According to PBEsol on HSE06 geometries, the N interstitial paired with Hf-site Sn in monoclinic HfO2 (charge +2, spin 1/2, about C1 symmetry, nucleus: Hf with 7 O at 2.02 to 2.24 Å and 1 N at 2.60 Å, 2.6 Å from the atom with the most spin) (remark: the isotropic part lacks core polarization) has an isotropic hyperfine coupling constant of ¹⁷⁷Hf of 12.0 MHz and a ¹⁷⁷Hf anisotropic hyperfine parameter b (A∥ = a + 2b) of 0.93 MHz.